formula  case  functional  carbon-13 contact hyperfine coupling [MHz]  dipolar part of the ¹³C hyperfine interaction, (A∥ − A_iso)/2 [MHz]  local spin population from Voronoi analysis [electrons]
cubic diamond (C)  substitutional Li atom (LiC), charge -1, spin 1, about Cs symmetry, nucleus: C with 4 C at 1.53 to 1.55 Å, 2.38 Å from the atom with the most spin, mean of 2 alike  DD-PBE0 on HSE06 geometries  12.9  2.28  0.033